Relaxed structures from a DFT study of Ni on Ga's site at the P core of the 90° Shockley partial in GaP (F-43m)

They can include metastable forms and reference structures, such as a clean host or a free molecule. Learned potentials proposed many of the starting structures, and made any amorphous part.

The defect in the dipole's cell (Ga287NiP288, net moment 1 μB), relaxed in r2SCAN:
576
Lattice="18.8726 -18.9398 0.0166 21.1277 18.9398 -0.0294 0 0 15.4207" pbc="T T T"
Ga 21.845 -15.373 0.011
P 15.072 -13.012 0.011
Ga 17.304 -12.22 0.011
P 10.559 -9.86 0.022
P 17.278 -9.854 0.008
Ga 19.51 -9.068 0.005
P 19.549 -6.704 0.005
P 26.165 -6.713 -0.001
Ga 8.266 -5.883 0.016
Ga 15.102 -5.903 0.002
Ga 21.781 -5.913 0.001
Ga 28.383 -5.948 0.009
P 28.444 -3.585 0.014
P 8.177 -3.519 0.013
P 15.227 -3.541 -0.002
P 21.906 -3.548 -0.001
Ga 3.653 -2.757 0.011
Ga 17.499 -2.758 0.002
P 17.828 -0.407 0.002
Ga 1.05 0.401 0.008
P 34.078 2.715 0.006
P 20.338 2.76 -0.004
P 13.807 2.89 -0.007
Ga 16.007 3.61 -0.002
Ga 22.582 3.561 -0.005
Ga 36.301 3.563 -0.012
P 22.685 5.922 -0.002
P 29.431 5.865 0.037
P 16.072 5.951 0.003
Ga 18.28 6.723 -0.003
Ga 24.926 6.702 0.004
Ga 31.677 6.684 0.001
P 11.667 9.06 -0.016
P 18.295 9.075 -0.001
P 24.957 9.07 -0.001
Ga 13.87 9.839 0.012
Ga 20.504 9.868 -0.008
Ga 27.193 9.861 0.01
P 13.835 12.187 0.038
P 20.463 12.229 -0.014
P 27.166 12.233 -0.007
Ga 16.036 12.953 -0.016
Ga 22.676 13.019 -0.015
P 22.564 15.381 -0.026
P 3.307 -0.4 0.057
Ga 7.586 0.408 0.055
Ga 29.415 3.473 0.091
Ga 30.684 -2.908 0.162
Ga 13.399 0.592 0.218
P 31.264 -0.604 0.749
Ga 11.147 0.596 1.311
P 33.329 -0.599 1.642
P 11.77 -3.432 1.795
P 10.552 2.838 1.827
P 16.322 -16.171 1.934
Ga 18.538 -15.37 1.938
P 18.428 -13.011 1.935
P 25.042 -12.978 1.914
Ga 13.912 -12.255 1.94
Ga 20.645 -12.221 1.933
P 13.91 -9.867 1.934
P 20.615 -9.861 1.931
P 27.22 -9.855 1.915
Ga 16.156 -9.07 1.938
Ga 22.83 -9.066 1.93
Ga 29.441 -9.13 1.925
P 29.432 -6.799 1.929
P 16.198 -6.696 1.941
P 22.861 -6.709 1.928
P 9.45 -6.635 1.939
Ga 18.447 -5.915 1.934
Ga 25.08 -5.935 1.924
Ga 11.71 -5.822 1.877
P 25.172 -3.573 1.923
P 4.822 -3.532 1.946
P 18.576 -3.549 1.939
Ga 33.743 -2.926 1.924
Ga 20.828 -2.75 1.924
Ga 27.391 -2.825 1.933
Ga 14.12 -2.706 1.906
P 27.705 -0.461 1.872
P 21.142 -0.396 1.909
Ga 16.826 0.405 1.948
Ga 23.409 0.403 1.861
Ga 37.749 0.409 1.89
P 4.072 2.766 1.921
P 17.041 2.763 1.925
P 23.699 2.758 1.914
Ga 32.833 3.43 1.934
Ga 25.981 3.522 1.923
Ga 6.239 3.618 1.889
Ga 19.261 3.558 1.926
Ga 12.717 3.68 1.901
P 32.793 5.837 1.921
P 19.362 5.918 1.925
P 26.055 5.897 1.928
P 12.763 6.004 1.923
Ga 8.368 6.75 1.874
Ga 14.979 6.729 1.927
Ga 21.583 6.716 1.926
P 14.98 9.07 1.935
P 21.614 9.079 1.922
P 28.335 9.065 1.94
Ga 17.185 9.85 1.925
Ga 23.84 9.872 1.924
P 17.144 12.202 1.92
P 23.81 12.239 1.916
Ga 19.34 13.004 1.913
Ga 26.039 13.041 1.922
P 19.222 15.363 1.895
Ga 21.416 16.167 1.897
P 21.11 18.531 1.901
Ga 9.44 -9.033 1.953
Ga 31.629 -6.046 2.024
Ga 7.054 -2.694 1.978
P 14.616 -0.384 1.979
Ga 4.439 0.412 1.975
Ga 28.311 6.672 1.968
P 31.578 -3.71 2.15
P 6.731 -0.335 2.096
P 30.489 2.652 2.07
Ga 29.864 0.354 2.378
P 11.316 -0.354 3.543
Ga 34.289 0.38 3.715
Ga 26.119 -9.107 3.847
P 12.815 -6.635 3.836
Ga 24.126 -2.768 3.849
Ga 10.745 -2.654 3.773
P 24.393 -0.409 3.824
P 36.594 -0.415 3.76
Ga 1.069 0.405 3.84
Ga 26.605 0.379 3.753
P 34.048 2.733 3.84
P 13.745 2.774 3.815
P 7.286 2.889 3.837
Ga 36.295 3.549 3.826
Ga 15.956 3.554 3.847
Ga 22.594 3.557 3.845
Ga 9.481 3.67 3.774
P 22.696 5.924 3.849
P 9.468 6.003 3.796
Ga 11.674 6.754 3.848
P 18.284 9.054 3.848
P 24.976 9.088 3.849
Ga 20.494 9.856 3.848
P 20.455 12.218 3.84
P 27.218 12.287 3.846
Ga 22.667 13.01 3.84
P 22.547 15.371 3.828
Ga 18.117 16.167 3.821
P 19.648 -16.174 3.864
Ga 21.851 -15.373 3.866
P 15.067 -13.025 3.863
P 21.745 -13.018 3.861
Ga 17.301 -12.23 3.862
Ga 23.948 -12.223 3.855
P 10.559 -9.869 3.875
P 17.279 -9.864 3.861
P 23.91 -9.874 3.856
Ga 19.51 -9.075 3.859
Ga 12.793 -9.03 3.855
P 26.12 -6.769 3.854
P 19.55 -6.712 3.858
Ga 28.342 -6.086 3.859
Ga 15.083 -5.877 3.866
Ga 21.778 -5.917 3.855
Ga 8.335 -5.782 3.872
P 28.329 -3.767 3.855
P 21.897 -3.555 3.853
P 34.836 -3.622 3.869
P 15.181 -3.504 3.875
P 8.354 -3.366 3.873
Ga 3.629 -2.768 3.862
Ga 17.476 -2.742 3.865
P 3.303 -0.407 3.862
P 17.82 -0.392 3.908
Ga 13.531 0.402 3.894
Ga 20.082 0.404 3.864
P 27.075 2.713 3.877
P 20.348 2.761 3.851
P 16.046 5.911 3.852
P 29.427 5.854 3.922
Ga 18.259 6.698 3.85
Ga 24.938 6.712 3.852
Ga 31.678 6.672 3.858
P 11.665 9.085 3.853
Ga 13.886 9.809 3.876
Ga 27.217 9.896 3.86
P 13.867 12.142 3.91
Ga 16.047 12.962 3.857
Ga 29.404 3.461 3.992
Ga 30.448 -2.926 4.094
Ga 7.714 0.586 4.081
P 29.878 -0.617 4.652
Ga 9.964 0.59 5.183
P 27.804 -0.608 5.522
P 33.417 -0.473 5.694
Ga 37.723 0.398 5.7
P 10.523 2.833 5.685
Ga 12.726 3.59 5.747
Ga 8.373 6.742 5.74
P 21.117 18.539 5.732
P 16.3 -16.179 5.786
Ga 18.524 -15.38 5.79
P 18.419 -13.019 5.792
P 25.042 -12.978 5.794
Ga 13.945 -12.219 5.792
Ga 20.638 -12.229 5.79
P 20.607 -9.869 5.789
P 27.223 -9.857 5.776
P 13.926 -9.843 5.78
Ga 16.168 -9.062 5.787
Ga 22.822 -9.076 5.782
Ga 29.438 -9.113 5.801
Ga 9.44 -9.037 5.802
P 29.432 -6.779 5.808
P 16.209 -6.695 5.782
P 22.849 -6.721 5.785
P 9.449 -6.639 5.798
Ga 25.068 -5.961 5.785
Ga 18.455 -5.914 5.785
Ga 11.706 -5.825 5.782
P 4.8 -3.556 5.782
P 18.585 -3.553 5.782
P 25.14 -3.608 5.786
P 11.759 -3.43 5.78
Ga 27.354 -2.919 5.776
Ga 20.836 -2.754 5.785
Ga 33.727 -2.84 5.787
Ga 7.021 -2.711 5.782
Ga 14.083 -2.684 5.824
P 21.152 -0.4 5.787
Ga 4.301 0.409 5.812
Ga 16.688 0.409 5.831
Ga 23.389 0.413 5.773
P 4.067 2.772 5.78
P 17.023 2.76 5.78
P 23.683 2.766 5.782
Ga 19.254 3.549 5.775
Ga 25.951 3.546 5.781
Ga 32.918 3.533 5.81
Ga 6.244 3.618 5.788
P 12.753 5.939 5.763
P 19.356 5.913 5.778
P 26.045 5.914 5.788
P 32.841 5.904 5.784
Ga 14.966 6.697 5.783
Ga 21.58 6.707 5.775
Ga 28.3 6.691 5.825
P 14.981 9.04 5.798
P 21.61 9.071 5.775
P 28.33 9.077 5.795
Ga 17.186 9.83 5.777
Ga 23.836 9.86 5.775
P 17.156 12.18 5.773
P 23.802 12.226 5.767
Ga 19.345 13.006 5.767
Ga 26.029 13.023 5.767
P 19.229 15.37 5.754
Ga 21.423 16.174 5.756
Ga 31.64 -6.044 5.854
P 31.601 -3.706 5.946
P 6.503 -0.388 5.856
P 14.387 -0.33 5.94
P 30.685 2.692 5.934
Ga 31.277 0.39 6.255
P 9.791 -0.379 7.396
Ga 10.406 -2.68 7.621
P 24.553 -0.407 7.638
Ga 26.867 0.381 7.602
Ga 34.525 0.359 7.581
Ga 9.492 3.639 7.628
P 19.642 -16.175 7.719
Ga 21.845 -15.373 7.721
P 15.071 -13.015 7.722
P 21.75 -13.013 7.717
Ga 17.303 -12.222 7.722
Ga 23.946 -12.186 7.711
P 10.559 -9.862 7.732
P 17.278 -9.855 7.719
P 23.924 -9.838 7.711
Ga 12.801 -9.054 7.712
Ga 19.51 -9.069 7.717
Ga 26.141 -9.066 7.703
P 12.841 -6.674 7.69
P 19.549 -6.704 7.717
P 26.164 -6.715 7.713
Ga 28.385 -5.957 7.736
Ga 8.265 -5.884 7.726
Ga 15.102 -5.903 7.712
Ga 21.781 -5.913 7.715
P 34.827 -3.651 7.701
P 28.447 -3.594 7.739
P 8.176 -3.519 7.723
P 15.226 -3.541 7.709
P 21.909 -3.548 7.716
Ga 3.653 -2.758 7.721
Ga 17.499 -2.757 7.712
Ga 24.148 -2.757 7.717
P 17.828 -0.406 7.712
P 36.737 -0.425 7.659
Ga 1.051 0.401 7.719
Ga 20.066 0.405 7.698
P 27.115 2.731 7.683
P 34.076 2.707 7.72
P 7.333 2.782 7.695
P 20.337 2.76 7.707
P 13.806 2.89 7.703
Ga 16.006 3.61 7.708
Ga 22.581 3.561 7.707
Ga 36.3 3.559 7.7
P 22.684 5.923 7.709
P 29.433 5.855 7.749
P 9.463 5.975 7.662
P 16.071 5.951 7.714
Ga 11.674 6.721 7.689
Ga 18.279 6.723 7.707
Ga 24.925 6.702 7.715
Ga 31.676 6.682 7.714
P 11.669 9.054 7.699
P 18.295 9.074 7.71
P 24.956 9.07 7.709
Ga 13.881 9.81 7.726
Ga 20.504 9.868 7.703
Ga 27.192 9.861 7.721
P 20.463 12.229 7.698
P 27.165 12.233 7.703
Ga 16.048 12.943 7.694
Ga 22.677 13.019 7.696
P 22.565 15.381 7.686
Ga 18.114 16.145 7.688
P 3.308 -0.4 7.768
Ga 7.585 0.407 7.766
Ga 29.424 3.458 7.814
P 13.858 12.146 7.759
Ga 13.399 0.592 7.928
Ga 30.683 -2.933 7.97
P 31.255 -0.618 8.482
Ga 11.146 0.595 9.024
P 33.326 -0.625 9.357
P 11.769 -3.432 9.505
P 10.552 2.837 9.539
P 16.323 -16.172 9.646
Ga 18.539 -15.37 9.649
P 18.429 -13.011 9.646
P 25.042 -12.978 9.625
Ga 20.646 -12.221 9.644
P 13.91 -9.867 9.645
P 20.617 -9.861 9.642
P 27.221 -9.855 9.626
Ga 16.155 -9.07 9.648
Ga 22.832 -9.065 9.642
Ga 29.44 -9.126 9.638
P 29.439 -6.8 9.646
P 22.865 -6.709 9.64
P 9.45 -6.635 9.649
Ga 18.447 -5.915 9.646
Ga 25.084 -5.932 9.642
Ga 11.709 -5.823 9.587
P 25.193 -3.575 9.644
P 18.575 -3.549 9.649
Ga 33.705 -2.965 9.643
Ga 20.827 -2.75 9.638
Ga 14.119 -2.706 9.616
P 27.715 -0.473 9.593
P 21.146 -0.396 9.618
Ga 23.415 0.403 9.573
Ga 37.749 0.408 9.604
P 4.072 2.766 9.631
P 17.04 2.765 9.637
P 23.7 2.758 9.623
Ga 32.828 3.426 9.649
Ga 25.984 3.519 9.636
Ga 6.239 3.618 9.601
Ga 19.26 3.559 9.637
Ga 12.717 3.679 9.613
P 32.793 5.834 9.632
P 19.36 5.919 9.636
P 26.056 5.895 9.637
P 12.764 6.002 9.635
Ga 14.981 6.724 9.643
Ga 21.581 6.717 9.636
Ga 8.368 6.75 9.585
P 21.613 9.08 9.633
P 28.335 9.064 9.648
Ga 17.186 9.849 9.638
Ga 23.839 9.872 9.635
P 17.145 12.2 9.637
P 23.81 12.239 9.628
Ga 19.341 13.002 9.627
Ga 26.038 13.041 9.633
P 19.229 15.361 9.615
Ga 21.421 16.168 9.612
P 21.111 18.531 9.613
Ga 13.911 -12.256 9.651
Ga 9.439 -9.033 9.663
P 16.198 -6.696 9.651
Ga 31.641 -6.046 9.721
P 4.822 -3.532 9.657
Ga 27.426 -2.841 9.696
Ga 7.054 -2.694 9.688
P 14.616 -0.384 9.689
Ga 4.439 0.412 9.686
Ga 16.826 0.406 9.658
Ga 28.312 6.67 9.677
P 14.983 9.062 9.657
P 6.731 -0.335 9.807
P 30.496 2.626 9.79
P 31.549 -3.746 9.945
Ga 29.871 0.309 10.166
P 11.317 -0.354 11.254
Ga 34.281 0.374 11.423
P 12.815 -6.634 11.546
Ga 10.745 -2.654 11.483
P 24.396 -0.412 11.534
P 36.59 -0.415 11.47
Ga 26.611 0.375 11.471
P 34.049 2.731 11.55
P 13.746 2.773 11.527
P 7.286 2.889 11.547
Ga 36.294 3.548 11.536
Ga 9.48 3.671 11.485
P 9.468 6.004 11.507
P 22.549 15.371 11.542
Ga 18.107 16.167 11.532
P 19.651 -16.172 11.574
Ga 21.853 -15.369 11.576
P 15.068 -13.026 11.573
P 21.75 -13.013 11.572
Ga 17.301 -12.23 11.572
Ga 23.953 -12.215 11.565
P 10.56 -9.868 11.584
P 17.279 -9.864 11.571
P 23.921 -9.863 11.566
Ga 19.51 -9.075 11.569
Ga 26.132 -9.085 11.557
Ga 12.793 -9.029 11.565
P 19.551 -6.712 11.568
P 26.149 -6.744 11.563
Ga 28.369 -6.002 11.563
Ga 15.083 -5.876 11.576
Ga 21.778 -5.916 11.565
Ga 8.335 -5.782 11.582
P 28.5 -3.692 11.578
P 21.899 -3.556 11.562
P 34.828 -3.621 11.585
P 15.18 -3.504 11.585
P 8.354 -3.365 11.584
Ga 3.631 -2.768 11.574
Ga 24.131 -2.773 11.561
Ga 17.474 -2.741 11.574
P 3.304 -0.407 11.573
P 17.82 -0.392 11.617
Ga 1.07 0.406 11.551
Ga 13.531 0.402 11.605
Ga 20.083 0.404 11.572
P 27.078 2.712 11.586
P 20.348 2.761 11.56
Ga 15.956 3.554 11.56
Ga 22.594 3.556 11.554
P 16.046 5.911 11.569
P 22.696 5.924 11.558
P 29.427 5.855 11.629
Ga 18.259 6.699 11.563
Ga 24.938 6.712 11.561
Ga 31.678 6.673 11.567
Ga 11.673 6.757 11.56
P 11.665 9.086 11.565
P 18.284 9.055 11.563
P 24.976 9.088 11.558
Ga 13.884 9.818 11.592
Ga 20.494 9.856 11.561
Ga 27.217 9.897 11.568
P 13.859 12.147 11.626
P 20.455 12.217 11.554
P 27.218 12.288 11.556
Ga 16.037 12.965 11.571
Ga 22.667 13.01 11.552
Ni 30.515 -2.759 11.701
Ga 29.407 3.461 11.698
Ga 7.715 0.586 11.792
P 29.866 -0.709 12.421
Ga 9.963 0.59 12.892
P 27.785 -0.597 13.256
Ga 27.378 -2.919 13.443
P 33.407 -0.462 13.404
Ga 37.721 0.399 13.407
P 10.523 2.834 13.395
Ga 8.373 6.747 13.449
P 21.116 18.54 13.441
P 16.301 -16.177 13.495
Ga 18.525 -15.379 13.5
P 18.42 -13.018 13.502
P 25.043 -12.975 13.504
Ga 13.945 -12.216 13.501
Ga 20.64 -12.228 13.5
P 20.609 -9.868 13.498
P 27.225 -9.852 13.485
P 13.927 -9.841 13.49
Ga 16.169 -9.061 13.496
Ga 22.824 -9.074 13.491
Ga 29.438 -9.096 13.507
Ga 9.44 -9.036 13.511
P 29.433 -6.766 13.508
P 16.209 -6.694 13.492
P 22.853 -6.721 13.493
P 9.45 -6.638 13.508
Ga 25.072 -5.957 13.487
Ga 31.621 -5.964 13.543
Ga 18.455 -5.914 13.494
Ga 11.706 -5.824 13.492
P 4.801 -3.556 13.494
P 18.583 -3.553 13.491
P 25.156 -3.611 13.489
P 31.502 -3.63 13.52
P 11.759 -3.429 13.49
Ga 20.833 -2.754 13.491
Ga 33.663 -2.841 13.474
Ga 7.022 -2.71 13.493
Ga 14.083 -2.684 13.534
P 21.15 -0.401 13.496
Ga 4.301 0.41 13.522
Ga 16.689 0.408 13.541
Ga 23.387 0.413 13.479
P 4.068 2.773 13.491
P 17.024 2.759 13.492
P 23.683 2.766 13.49
Ga 19.255 3.549 13.486
Ga 25.952 3.547 13.487
Ga 32.916 3.538 13.516
Ga 6.245 3.62 13.498
Ga 12.727 3.591 13.458
P 12.753 5.941 13.473
P 19.357 5.912 13.489
P 26.045 5.915 13.497
P 32.843 5.909 13.492
Ga 14.964 6.704 13.497
Ga 21.581 6.707 13.486
Ga 28.299 6.695 13.531
P 14.977 9.049 13.514
P 21.611 9.071 13.486
P 28.33 9.079 13.503
Ga 17.184 9.834 13.49
Ga 23.837 9.86 13.486
P 17.15 12.183 13.487
P 23.803 12.226 13.478
Ga 19.339 13.007 13.479
Ga 26.029 13.023 13.478
P 19.226 15.371 13.463
Ga 21.42 16.175 13.467
P 6.502 -0.387 13.566
P 30.683 2.706 13.64
P 14.388 -0.33 13.651
Ga 31.256 0.402 13.936
P 9.791 -0.378 15.105
Ga 10.406 -2.679 15.332
Ga 26.849 0.382 15.292
Ga 34.526 0.37 15.276
Ga 9.492 3.641 15.338
P 19.642 -16.175 15.429
P 21.75 -13.012 15.428
Ga 23.946 -12.185 15.421
P 23.925 -9.837 15.421
Ga 12.802 -9.053 15.422
Ga 26.141 -9.063 15.411
P 12.842 -6.673 15.401
P 34.803 -3.642 15.39
Ga 24.144 -2.757 15.408
P 24.54 -0.406 15.351
P 36.735 -0.421 15.367
Ga 20.065 0.405 15.407
P 27.109 2.733 15.394
P 7.333 2.783 15.405
P 9.464 5.978 15.37
Ga 11.675 6.725 15.398
Ga 18.098 16.148 15.386
